Within r²SCAN, Pu2F5 (Ibam) is found to have a total DOS at the Fermi energy calculated with SOC of 1.24 per eV per atom.
Within r²SCAN, YZrRhIr (P4mm) is found to have a total DOS at the Fermi energy calculated with SOC of 0.73 per eV per atom and a SOC-corrected cohesive energy of 6.20 eV atom⁻¹.
Ba4PdPtI2 (P2/m) was studied in r²SCAN+rVV10, where its total DOS at the Fermi energy calculated with SOC equals 0.68 per eV per atom.
Within r²SCAN, Cs2Au2Tl (C2/c) is found to have a total DOS at the Fermi energy calculated with SOC of 0.30 per eV per atom.
Sc3GaTe2 (C2/m) was studied in r²SCAN, where its total DOS at the Fermi energy calculated with SOC equals 0.20 per eV per atom.
Sc4AuC2 (Cmcm) was studied in r²SCAN, where its total DOS at the Fermi energy calculated with SOC equals 0.47 per eV per atom.
Within r²SCAN, Ru5PtAl6 (Immm) is found to have a total DOS at the Fermi energy calculated with SOC of 0.64 per eV per atom and a SOC-corrected cohesive energy of 5.60 eV atom⁻¹.
HfPo2 (P-3m1) was studied in r²SCAN+rVV10, where its total DOS at the Fermi energy calculated with SOC equals 0.41 per eV per atom.